Simulation summary

N1 W7 (103) [I4/m] by r2SCAN → surface energy 3.06 J/m2
Sn1 Te3 Zr1 (01-12) [R-3] by r2SCAN → surface energy 0.21 J/m2
As1 Be1 K1 (0001) [P6_3/mmc] by r2SCAN+rVV10 (remark: may be polar) → surface energy 1.14 J/m2
ErZrRuIr [F-43m], (110) surface by r2SCAN → surface energy 1.86 J/m2
Ce4 O20 Pb3 Zr3 (051) [Pmm2] by r2SCAN → surface energy 0.93 J/m2
Br2 Cl1 I3 Nb1 Tl1 (021) [P1] by r2SCAN+rVV10 → surface energy 0.16 J/m2
Na2 Pt3 Sb1 (0001) [P6_3/mmc] by r2SCAN → surface energy 0.69 J/m2
WC-type RuB (11-20) by r2SCAN → surface energy 3.12 J/m2
PtS-type PtO (101) by r2SCAN → surface energy 1.15 J/m2
Bi2 O7 Ti2 (0001) [P3_1] by r2SCAN (remark: perhaps lowered by a distortion) → surface energy 0.84 J/m2
As1 Mo2 Si1 (20-23) [P-6m2] by r2SCAN → surface energy 2.19 J/m2
S [P3221], (21-30) surface by r2SCAN+rVV10 → surface energy 0.15 J/m2
Mg2TeSe [P63/mmc], (21-30) surface by r2SCAN+rVV10 → surface energy 0.61 J/m2
Be3 Co1 Ni2 (10-10) [P-3m1], no spin by r2SCAN → surface energy 3.24 J/m2
Cu1 Li1 Te1 (111) [F-43m] by r2SCAN → surface energy 0.24 J/m2
Ge1 Sb1 (20-1) [C2/m] by r2SCAN+rVV10 → surface energy 0.19 J/m2